## Mo(110) (clean surface), surface Mo atom (bonded to H and 10 Mo, and to C of the adsorbate; level with the adsorbate-free surface's top heavy atom; one of 2 alike) beside intact adsorbed Pt(MeCp)Me3, coverage 0.89 × 10¹⁴ cm⁻²
r2SCAN+rVV10 results
remark: partly dissociated, with a bond stretched by over 18%
internuclear distance of the molybdenum-hydrogen bond: 2.02 Å
lower end of the Mo–Mo bond-length range: 2.61 Å
largest bond length d(Mo–Mo): 3.17 Å
bond length between surface Mo and adsorbate C: 2.29 Å